Computed values

* 4H-SiC (P63mc) with As on 0.781% of the C sites (3.8×10²⁰ cm⁻³), periodic array of neutral dopants, site beside 4 Si (hexagonal), at the undoped r2SCAN lattice, site symmetry 3m, no spin-orbit coupling: LAK on r²SCAN geometries (remark: not checked against measurements; another form is close in energy, and other methods may prefer it) Fermi energy above the conduction band edge for jellium doping of the pure host to the same electron density 0.207 eV
* ZnO:La (P63mc, [La] = 1.2×10²¹ cm⁻³, 2.78% of Zn sites), periodically doped with neutral impurities, r2SCAN cell parameters from before doping, excluding SOC: LAK on r²SCAN geometries (remark: not checked against measurements) Fermi energy above the conduction band edge for jellium doping of the pure host to the same electron density 1.185 eV